Formula	Symmetry	Case	Functional	E_surf [J/m²]
orthorhombic La2ZnO4(1 0 1) slab	Pnma	-	r²SCAN	0.70
Cu16Cd8GeSi7Se24S8	Cm	(111) surface	r²SCAN	0.45
Ba8Pt7ZrTe8O48	P312	(0001) surface	r²SCAN	0.87
beta1-NiZn	P4/mmm	(101) surface, no spin	r²SCAN	1.67